HISS predicts that H_i near the SiO$_2$/4H-SiC interface, polar (0001) and (000-1) faces (2.0 Å into the amorphous SiO2 from interface 2, the C face, (000-1), of 4H-SiC against SiO2, bonded to 1 O at charge +1, bonded to 1 C at charge -1, Fermi level at the VBM of 4H-SiC, against H2 molecules) (remark: one site in one model; its depth differs with its charge; not checked against measurements) has a formation energy (charge -1) of 2.24 eV.